Simulation summary

1. methyl-functionalized amorphous SiO2 (model of SiOCH) with 2.8 Si-CH3/nm² and 1.4 OH/nm², reaction OH* + tBuCOOH → O2CtBu* + H2O (tBuCOOH = pivalic acid), surface cell area 1.45 nm², p = 10 Pa: transition-state theory on r2SCAN+rVV10 (remark: this method missed its lab check on sticking probabilities; one patch of a glass that a learned potential made; the slab may have a lower form) common logarithm of the net per-site reaction rate in s⁻¹ at 150 °C, competition from other reactions ignored -3.6, common logarithm of the net per-site reaction rate in s⁻¹ at 250 °C, competition from other reactions ignored -3.2, common logarithm of the net per-site reaction rate in s⁻¹ at 350 °C, competition from other reactions ignored -2.9, common logarithm of the net per-site reaction rate in s⁻¹ at 450 °C, competition from other reactions ignored -2.6
2. clean copper (111) surface, reaction MoCl5 → MoCl4* + Cl* at a full inhibitor layer of acetic acid (bound by AcOH → C2H3O2* + ½ H2; 6.7 per nm²), surface cell area 1.48 nm², p = 10 Pa: transition-state theory on r2SCAN+rVV10 (remark: not checked against measurements; the adsorbed precursor is ionized, so this holds only at about one per cell; the inhibitors move aside, over an unknown barrier; the product can fall back, so it assumes a further step that takes 1 s; with estimated vibrations) common logarithm of the net per-site reaction rate in s⁻¹ at 250 °C, competition from other reactions ignored -0.8, common logarithm of the net per-site reaction rate in s⁻¹ at 400 °C, competition from other reactions ignored -3.5, common logarithm of the net per-site reaction rate in s⁻¹ at 550 °C, competition from other reactions ignored -5.3
3. amorphous HfO2 with 6.7 OH per nm², reaction SiMe2(tBu)(NMe2) → SiMe2(tBu)* + NMe2* (with further changes of bonds; SiMe2(tBu)(NMe2) = (tert-butyl)(dimethylamino)dimethylsilane), 1.19 nm² cell, gas at 10 Pa: transition-state theory on r2SCAN+rVV10 (remark: this method missed its lab check on sticking probabilities; a lower path may exist; one patch of a glass that a learned potential made; other bonds change too; with estimated vibrations) common logarithm of the net per-site reaction rate in s⁻¹ at 150 °C, competition from other reactions ignored -16.1, common logarithm of the net per-site reaction rate in s⁻¹ at 250 °C, competition from other reactions ignored -13.9, common logarithm of the net per-site reaction rate in s⁻¹ at 350 °C, competition from other reactions ignored -12.3, common logarithm of the net per-site reaction rate in s⁻¹ at 450 °C, competition from other reactions ignored -11.2
4. clean ruthenium (0001) surface, reaction Ru(PhEt)(Et-chd) → Ru(PhEt)* + Et-chd* (Ru(PhEt)(Et-chd) = (1-ethyl-1,4-cyclohexadiene)(ethylbenzene)ruthenium) at a full inhibitor layer of aniline (bound by aniline → C6H6N* + ½ H2; 1.9 per nm²), surface cell area 1.57 nm², p = 10 Pa: transition-state theory on r2SCAN+rVV10 (remark: not checked against measurements; a spectator ligand has slipped on or left its metal; an unconfirmed saddle; the inhibitors move aside, over an unknown barrier; the product can fall back, so it assumes a further step that takes 1 s; with estimated vibrations) common logarithm of the net per-site reaction rate in s⁻¹ at 150 °C, competition from other reactions ignored -14.4, common logarithm of the net per-site reaction rate in s⁻¹ at 250 °C, competition from other reactions ignored -13.3, common logarithm of the net per-site reaction rate in s⁻¹ at 350 °C, competition from other reactions ignored -13.5
5. clean tungsten (110) surface, reaction Mo(PhEt)2 → C16H19Mo* + H* (by C-H scission; Mo(PhEt)2 = bis(ethylbenzene)molybdenum) at a full inhibitor layer of acetylacetone (enol) (bound by Hacac → C5H7O2* + ½ H2; 2.7 per nm²), surface cell area 1.48 nm², p = 10 Pa: transition-state theory on optB88-vdW//r2SCAN+rVV10 (remark: not checked against measurements; an unconfirmed saddle; assumes that the H is carried off; with estimated vibrations) common logarithm of the net per-site reaction rate in s⁻¹ at 150 °C, competition from other reactions ignored -10.5, common logarithm of the net per-site reaction rate in s⁻¹ at 250 °C, competition from other reactions ignored -9.1, common logarithm of the net per-site reaction rate in s⁻¹ at 350 °C, competition from other reactions ignored -8.1
6. amorphous Si3N4 surface with 4.3 NH2 nm⁻² and 4.3 NH nm⁻², reaction [C5H7O2]* + Ru(EtCp)(NC4H4) → EtCp* + [C5H7O2]Ru(NC4H4) (Ru(EtCp)(NC4H4) = (ethylcyclopentadienyl)(pyrrolyl)ruthenium) at a full inhibitor layer of acetylacetone (enol) (bound by Hacac + NH2* → C5H7O2* + NH3; 3.4 per nm²), surface cell area 1.16 nm², p = 10 Pa: transition-state theory on r2SCAN+rVV10 (remark: not checked against measurements; from a constrained structure, not a true saddle; its edge-sharing tetrahedra may be unusually reactive; one patch of a glass that a learned potential made; the final products' energy is unknown; the slab has a lower form; with estimated vibrations) common logarithm of the net per-site reaction rate in s⁻¹ at 150 °C, competition from other reactions ignored -82.1, common logarithm of the net per-site reaction rate in s⁻¹ at 250 °C, competition from other reactions ignored -66.8, common logarithm of the net per-site reaction rate in s⁻¹ at 350 °C, competition from other reactions ignored -56.3
7. amorphous Ta2O5 surface with an OH density of 4.7 nm⁻², reaction [C2H3O2]H* + HfCl4 → [C2H3O2]HfCl3* + HCl at a full inhibitor layer of acetic acid (bound by AcOH + OH* → C2H3O2* + H2O; 3.9 per nm²), surface cell area 1.27 nm², p = 10 Pa: transition-state theory on ωB97M-V//r2SCAN+rVV10 (remark: not checked against measurements; an unconfirmed saddle; one patch of a glass that a learned potential made; the slab has a lower form; with estimated vibrations) common logarithm of the net per-site reaction rate in s⁻¹ at 150 °C, competition from other reactions ignored -4.2, common logarithm of the net per-site reaction rate in s⁻¹ at 250 °C, competition from other reactions ignored -0.9, common logarithm of the net per-site reaction rate in s⁻¹ at 350 °C, competition from other reactions ignored 1.4
8. clean molybdenum (110) surface, reaction MoO2Cl2 → MoOCl2* + O* at a full inhibitor layer of 3-hexyne (bound by hexyne → C6H9* + ½ H2; 3.3 per nm²), surface cell area 1.54 nm², p = 10 Pa: transition-state theory on r2SCAN+rVV10 (remark: not checked against measurements; from a constrained structure, not a true saddle; other bonds change too; the adsorbed precursor is ionized, so this holds only at about one per cell; the top may be a constrained point on the way into the layer; with estimated vibrations) common logarithm of the net per-site reaction rate in s⁻¹ at 250 °C, competition from other reactions ignored -2.4, common logarithm of the net per-site reaction rate in s⁻¹ at 400 °C, competition from other reactions ignored -2.0, common logarithm of the net per-site reaction rate in s⁻¹ at 550 °C, competition from other reactions ignored -1.8
9. amorphous Al2O3 surface with an OH density of 7.2 nm⁻², reaction O-H* + MoCl5 → O-MoCl4* + HCl at a full inhibitor layer of acetic acid (bound by AcOH + OH* → C2H3O2* + H2O; 5.4 per nm²), surface cell area 1.11 nm², p = 10 Pa: transition-state theory on HSE06-D3(BJ)//r2SCAN+rVV10 (remark: not checked against measurements; a higher saddle may lie on the way; a product has no bond to the surface, and might desorb; a surface atom is drawn up, over an unknown barrier; an unconfirmed saddle; one patch of a glass that a learned potential made; other bonds change too; the reference layer relaxed to a lower form; the slab has a lower form; with estimated vibrations) common logarithm of the net per-site reaction rate in s⁻¹ at 250 °C, competition from other reactions ignored -18.4, common logarithm of the net per-site reaction rate in s⁻¹ at 400 °C, competition from other reactions ignored -14.8, common logarithm of the net per-site reaction rate in s⁻¹ at 550 °C, competition from other reactions ignored -12.6
10. Cu2O(100) with 5.6 bridging OH per nm² (a model of copper's native oxide), reaction [C6H6N]* + MoCl5 → Cl* + [C6H6N]MoCl4 at a full inhibitor layer of aniline (bound by aniline + OH* → C6H6N* + H2O; 4.2 per nm²), 1.43 nm² cell, gas at 10 Pa: transition-state theory on r2SCAN+rVV10 (remark: not checked against measurements; a surface atom is drawn up, over an unknown barrier; from a constrained structure, not a true saddle; in the adsorbed product the ligand only bridges to the surface; its electronic state is in doubt; other bonds change too; the adsorbed precursor is ionized, so this holds only at about one per cell; with estimated vibrations) common logarithm of the net per-site reaction rate in s⁻¹ at 250 °C, competition from other reactions ignored -9.4, common logarithm of the net per-site reaction rate in s⁻¹ at 400 °C, competition from other reactions ignored -7.3, common logarithm of the net per-site reaction rate in s⁻¹ at 550 °C, competition from other reactions ignored -5.9
11. bare TiN(100), reaction RuO4 → RuO4* (between the inhibitors) at a full inhibitor layer of benzotriazole (bound by benzotriazole → C6H4N3* + ½ H2; 5.0 per nm²), 1.78 nm² cell, gas at 10 Pa: transition-state theory on optB88-vdW//r2SCAN+rVV10 (remark: not checked against measurements; from a constrained structure, not a true saddle; the adsorbed precursor is ionized, so this holds only at about one per cell; the top may be a constrained point on the way into the layer; with estimated vibrations) common logarithm of the net per-site reaction rate in s⁻¹ at 150 °C, competition from other reactions ignored -29.2, common logarithm of the net per-site reaction rate in s⁻¹ at 250 °C, competition from other reactions ignored -23.5, common logarithm of the net per-site reaction rate in s⁻¹ at 350 °C, competition from other reactions ignored -19.6